Computed values

Crystal	Space group	Case	Theory	Remark	E_form [eV atom⁻¹]
MgZnSn2O6	#6	superlattice period 2 + 2	SevenNet-0+D3(BJ) (machine-learned potential)	-	-1.79
Ta4CN2	#119	-	rSCAN	doubtful: it includes the strain energy of another functional's geometry	-0.95